Ag-Pd-Cd compound AgPd5Cd2 (I4/mmm, tetragonal) / RPA@r2SCAN (remark: doubtful: the cell and its end members may not have kept one structure) / Ag3Cd–Pd3Cd mixing energy (Pm-3m endmembers as reference): -35.17 meV atom⁻¹
Co2V2O7 (cobalt vanadium oxide) (C2/m, monoclinic), (010) facet, 4.2 Å thick layer / r2SCAN+rVV10 / conduction band minimum below the vacuum level: 4.55 eV
MoNi14Ga (P4/mmm), neutral H interstitial, 32-atom cell, from the pure elements / PBEsol / formation energy: -0.24 eV
InGa3P2As2 (Pmm2, orthorhombic), lead replacing indium (next to 2 As and 2 P), substitution level 1/4 / MACE-MPA-0 (machine-learned potential) / ΔE_sub: 1.20 eV